When the (101) surface of HfTaAg [P4/nmm] (12.8 Å film) is calculated with DFT (PBEsol), the work function is 4.1 eV.
We ran r2SCAN+SOC on the (010) surface of Mg4La2PtCu [Amm2] (10.8 Å film) and found that its work function is 3.2 eV.
We ran r2SCAN+SOC on the (110) surface of Sc3AuIn2 [P4/mmm] (9.4 Å film) and found that its work function is 3.9 eV.
When a (010)-oriented film of OsTe2 (about 13 Å thick, with S for the outermost Te) is calculated with optB88-vdW, the work function is 4.9 eV.
When TaRh(0 0 1) surface [P4/nmm] (6.0 Å film) is calculated with HSE06 hybrid DFT, the work function is 4.1 eV.
We ran SOGGA on Hf4NiAl(1 0 1) surface [P4/mcc] (4.1 Å film) and found that its work function is 3.8 eV.
We ran r2SCAN meta-GGA on TaRhP(0 0 1) surface [Pnma] (3.6 Å film) and found that its work function is 4.0 eV.
We ran r2SCAN+D4+SOC on MgCdTe2(0 1 0) surface [C2/m] (6.3 Å film) and found that its work function is 4.7 eV.
We ran DFT (PBEsol) on the (010) surface of FePd5 [Cmmm] (11.4 Å film) and found that its work function is 5.0 eV.
When Y4BiTe3(1 0 0) surface [I4/mmm] (9.2 Å film) is calculated with r2SCAN meta-GGA, the work function is 2.9 eV.
When Cu substituting for Hg in a sheet of CdHgTe2 (1 in 8) is calculated with r2SCAN meta-GGA (remark: doubtful), the work function is 5.2 eV.
When the (11-20) surface of Be6NiZn [R-3m] (9.2 Å film) is calculated with SG4, the work function is 5.0 eV.
We ran OFR2 on a sheet of Ta5Se2 [I4/mmm] (2 layers) and found that its work function is 3.8 eV.
We ran DFT (PBEsol) on Ti6MoCo5(0 0 1) surface [Immm] (18.8 Å film) and found that its work function is 4.3 eV.
We ran DFT (PBEsol) on a (100)-oriented film of TiRhSi (about 12 Å thick, with Ta for the outermost Ti) and found that its work function is 3.9 eV.
When Mg7In2(10-10) surface [P-31m] (9.5 Å film) is calculated with r2SCAN meta-GGA, the work function is 3.7 eV.